DFT results

| compound | system | theory | remark | result |
|---|---|---|---|---|
| non-crystalline In–Ga–Zn oxide with [In]:[Ga]:[Zn] = 1:4:1 | O atom (bonded to 1 In, 1 Ga and 1 Zn; 3.89 Å from the defect) at an O vacancy (charge +2; the missing O was bonded to 1 In and 2 Ga; nearest metals Ga at 2.1 Å, In at 2.1 Å, Ga at 2.6 Å, Ga at 3.0 Å and In at 3.5 Å) | LAK on r2SCAN geometries | such values missed their lab check; a learned potential made the glass | ¹⁷O quadrupolar coupling constant C_Q 4.67 MHz |
| a-InGaO (In:Ga = 1:2) | O atom (bonded to 2 In and 1 Ga; 3.01 Å from the defect) at an O vacancy (charge +2; the missing O was bonded to 2 In and 1 Ga; nearest metals In at 2.2 Å, In at 2.3 Å, Ga at 2.8 Å, Ga at 3.3 Å and Ga at 3.5 Å) | HSE06 on r2SCAN geometries | such values missed their lab check; a learned potential made the glass; includes a lasting rearrangement of the glass | ¹⁷O quadrupolar coupling constant C_Q 4.22 MHz |
| amorphous Ga-Zn oxide (Ga:Zn = 1:1) | O atom (bonded to 2 Ga and 1 Zn; 2.87 Å from the defect) at interstitial H (charge +1; as a hydroxyl; nearest metals Ga at 2.4 Å, Zn at 2.4 Å, Ga at 3.0 Å, Zn at 3.1 Å and Zn at 3.5 Å) | HSE06 on r2SCAN geometries | such values missed their lab check; a learned potential made the glass | ¹⁷O quadrupolar coupling constant C_Q 5.46 MHz |
| a-GaZnO (Ga:Zn = 5:1) | O atom (bonded to 3 Ga; 3.25 Å from the defect) at an O vacancy holding one H (charge -1; as H on metal; the missing O was bonded to 3 Ga; nearest metals Ga at 1.5 Å, Ga at 1.5 Å, Ga at 1.8 Å, Ga at 3.3 Å and Ga at 3.5 Å) | LAK on r2SCAN geometries | such values missed their lab check; a learned potential made the glass; metals trap two of the electrons | ¹⁷O quadrupolar coupling constant C_Q 6.07 MHz |
| non-crystalline In–Ga–Zn oxide with [In]:[Ga]:[Zn] = 10:1:1 | O atom (bonded to 4 In at 2.13 to 2.31 Å), defect-free, quenched sample 6 | HSE06 on r2SCAN geometries | such values missed their lab check; a learned potential made the glass | ¹⁷O quadrupolar coupling constant C_Q -1.87 MHz |
| a-InZnO (In:Zn = 1:2) | O atom (bonded to 2 In and 2 Zn; 3.51 Å from the defect) at an O vacancy (charge 0; the missing O was bonded to 1 In and 3 Zn; nearest metals Zn at 1.6 Å, In at 1.6 Å, Zn at 2.2 Å, Zn at 2.8 Å and In at 3.3 Å) | HSE06 on r2SCAN geometries | such values missed their lab check; a learned potential made the glass; it may ionize in a larger cell | ¹⁷O quadrupolar coupling constant C_Q -3.05 MHz |
| a-InGaO (In:Ga = 1:5) | O atom (bonded to 1 In and 1 Ga; 3.58 Å from the defect) at an O vacancy with one H 2.9 Å away (charge -1; as H on metal; the missing O was bonded to 4 Ga; the metals nearest to the vacant site are Ga at 1.4 Å, Ga at 1.5 Å, Ga at 2.4 Å, Ga at 3.5 Å and Ga at 3.8 Å) | LAK on r2SCAN geometries | such values missed their lab check; a learned potential made the glass; metals trap two of the electrons, and in HSE06 such forms are almost never as stable as charge +1 | ¹⁷O quadrupolar coupling constant C_Q 4.67 MHz |
| non-crystalline In–Ga–Zn oxide with [In]:[Ga]:[Zn] = 2:1:3 | O atom (bonded to 1 In and 3 Zn; 3.17 Å from the defect) at an O vacancy holding one H (charge +1; as H on metal; the missing O was bonded to 3 In and 1 Zn; nearest metals In at 2.0 Å, In at 2.1 Å, Zn at 2.5 Å, In at 2.6 Å and Zn at 3.2 Å) | HSE06 on r2SCAN geometries | such values missed their lab check; a learned potential made the glass | ¹⁷O quadrupolar coupling constant C_Q -2.68 MHz |
| a-InGaO (In:Ga = 2:1) | O atom (bonded to 3 In and 1 Ga; 3.90 Å from the defect) at interstitial H (charge -1; as H on metal; nearest metals In at 1.8 Å, In at 2.0 Å, In at 3.0 Å, In at 3.4 Å and Ga at 3.5 Å) | HSE06 on r2SCAN geometries | such values missed their lab check; a learned potential made the glass; usually not the lowest form at this charge; includes a lasting rearrangement of the glass | ¹⁷O quadrupolar coupling constant C_Q -3.28 MHz |
| non-crystalline In–Ga–Zn oxide with [In]:[Ga]:[Zn] = 2:3:1 | O atom (bonded to 2 In and 2 Ga; 2.57 Å from the defect) at interstitial H (charge -1; as a hydroxyl; nearest metals Ga at 2.3 Å, In at 2.7 Å, In at 2.8 Å, In at 3.1 Å and Ga at 3.2 Å) | HSE06 on r2SCAN geometries | such values missed their lab check; a learned potential made the glass; it may ionize in a larger cell; metals trap two of the electrons, and in HSE06 such forms are almost never as stable as charge +1 | ¹⁷O quadrupolar coupling constant C_Q -3.68 MHz |
| amorphous In-Ga-Zn oxide (In:Ga:Zn = 3:2:1) | O atom (bonded to 2 In, 1 Ga and 1 Zn; 3.41 Å from the defect) at interstitial H (charge +1; as a hydroxyl; nearest metals Ga at 2.4 Å, In at 2.6 Å, Ga at 2.7 Å, Ga at 3.1 Å and Ga at 3.2 Å) | r²SCAN | such values missed their lab check; a learned potential made the glass; includes a lasting rearrangement of the glass | ¹⁷O quadrupolar coupling constant C_Q -0.75 MHz; quadrupolar asymmetry 0.75 |
| amorphous InGaZnO4 (cooled at 270 K/ps) | O atom (bonded to 3 In and 1 Ga; 3.84 Å from the defect) at interstitial H (charge +1; as a hydroxyl; nearest metals Ga at 2.4 Å, Zn at 2.5 Å, Ga at 3.2 Å, Ga at 3.3 Å and In at 3.4 Å) | r²SCAN | such values missed their lab check; a learned potential made the glass | ¹⁷O quadrupolar coupling constant C_Q -2.20 MHz; quadrupolar asymmetry 0.65 |